formula & space group & system & theory & result \\
\hline
Hf2CoIr2NiAl2 & P-4m2 & - & r²SCAN & net moment 0.15 μB per atom \\
Mg2Pd6B & Fm-3m & - & PBEsol & calculated band gap 0.00 eV \\
In6AlAs6P & R3m & -2% biaxial strain in the (0001) plane & PBEsol & energy relative to the unstrained cell 8.615 meV/atom; mean in-plane stress, positive in tension -2.603 GPa \\
MgMnSe2 & P-4m2 & at 6 GPa & WC & volume 23.0 Å³ per atom \\